First-principles data

Formula  Case  Theory  Remark  ω_harm (intensity-weighted mean) [cm-1]
hydroxylated α-cristobalite SiO₂(101) (single silanols, 4.9 OH/nm²)  band of the bend of OH bonded to Si (mixed with the motion of the slab's own bonds; Si-O stretch of OH bonded to Si; the lower in wavenumber of 2 such; 2 modes per cell) at the reacting site before the step O-HfCl3* + N2H4 → O-HfCl2(NHNH2)* + HCl (earlier: HfCl4 binds at O-H and loses Cl as HCl), supercell cross-section 1.6 nm²  r2SCAN+rVV10  such values missed their lab check in r2SCAN+rVV10; less sure, as it couples to atoms that were held  863